Simulation summary

Within MACE-MPA-0 (machine-learned potential), Pt5InGe (space group P4/mmm) (-0.75% biaxial strain in the (001) plane) is found to have a cell volume per atom of 16.6 Å^3/atom.

Within SevenNet-l3i5 (machine-learned potential), LiAg6Al (space group P4/mmm) is found to have a B0 of 82 GPa.

CSe2 (space group P63/mmc, No. 194) was studied in rev-vdW-DF2, where its cell volume per atom equals 16.2 Å^3/atom.

Within SevenNet-0 (machine-learned potential), Hf4Si2CN (space group P-3m1, No. 164) is found to have a B0 of 165 GPa.

Ti3VSi2N2 (space group P-3m1) was studied in HSE06 (remark: doubtful: it includes the strain energy of another functional's geometry), where its E_f equals -1.18 eV/atom.

CsHF2 (space group P63/mmc, No. 194) was studied in HSE06, where its elastic stiffness constant C33 equals 25.73 GPa, its elastic stiffness constant C44 equals 0.91 GPa and its Poisson's ratio (Hill) equals 0.422.

Zn2V3MnO8 (space group R-3m) (+1.5% biaxial strain in the (0001) plane) was studied in BEEF-vdW, where its mean density of states in a window of roughly ±0.4 eV centred on EF equals 0.572 states/eV per atom, its DOS spin polarization near EF equals 91.13 % and its highest spin magnetic moment among all atomic sites equals 3.915 μ_B.

Hf2NbGa (space group Cmcm) was studied in HISS, where its cell volume per atom equals 19.1 Å^3/atom.

Within PBEsol, UNi4In (space group F-43m, No. 216) (+0.5% uniaxial strain along [110]) is found to have a cell volume per atom of 13.8 Å^3/atom.

Within r2SCAN, PtSn4-type IrSn4 (-1.2% biaxial strain in the (010) plane) is found to have an energy difference ΔE with respect to the unstrained lattice of 3.399 meV/atom and a mean in-plane stress σ∥ (positive = tensile) of -1.979 GPa.

CuNiAl12 (space group R-3, No. 148) was studied in HSE06, where its mean density of states in a window of roughly ±0.4 eV centred on EF equals 0.311 states/eV per atom.

Within r2SCAN, LiNa2F6 (space group P321, No. 150) is found to have an E_f of -1.72 eV/atom.

Within PBE0@PBE, KLaHf2O6 (space group Fm-3m) is found to have a computed bandgap of 5.66 eV.

Ta3Ni (space group Pm-3n) was studied in PBEsol, where its polycrystalline shear modulus in the Voigt-Reuss-Hill approximation equals 101.7 GPa, its polycrystalline Young's modulus (Hill) equals 264.3 GPa, its elastic stiffness constant C11 equals 437.9 GPa, its elastic stiffness constant C12 equals 109.4 GPa, its elastic stiffness constant C44 equals 73.07 GPa and its Poisson's ratio (Hill) equals 0.299.

Within mBEEF, Hf3Cr2In3 (space group Immm, No. 71) (no spin) is found to have a mean density of states in a window of roughly ±0.4 eV centred on EF of 1.057 states/eV per atom.

MoCr2Ge (space group Ama2) (-3% biaxial strain in the (010) plane) was studied in PBEsol, where its cell volume per atom equals 12.3 Å^3/atom.

Within r2SCAN+SOC, Na2AlH5 (space group P4/mmm) is found to have a cell volume per atom of 12.1 Å^3/atom.

CoPdCu (space group Imm2) was studied in MACE-MPA-0 (machine-learned potential), where its cell volume per atom equals 13.0 Å^3/atom.

Within LDA (VWN), W2Mo2CrN5 (space group P3m1) (+1.5% uniaxial strain along [0001]) is found to have a mean density of states in a window of roughly ±0.2 eV centred on EF of 0.657 states/eV per atom.

Within HSE06, MgMoO4 (space group C2/c, No. 15) is found to have a me* of 2.32 m_0.

Within HSE06, CaLa2O4 (space group Fd-3m) is found to have a computed bandgap of 5.29 eV.

Within HSE06, GaGeBi2 (space group Fm-3m, No. 225) is found to have a minimum optical phonon frequency ω_min at the Γ point (imaginary modes negative) of 60.11 cm^-1.

Hf2N2Se (space group Immm, No. 71) was studied in PBEsol, where its median optical transition energy equals 4.779 eV, its relative energy vs. the P63/mmc polymorph equals 70.36 meV/atom, its harmonic average of the effective mass of holes over crystal directions equals 0.279 m_0, its polycrystalline shear modulus in the Voigt-Reuss-Hill approximation equals 63.26 GPa and its polycrystalline Young's modulus (Hill) equals 164.5 GPa.

SnClI (space group Pnma, No. 62) (-1% uniaxial strain along [010]) was studied in r2SCAN+rVV10, where its cell volume per atom equals 31.6 Å^3/atom.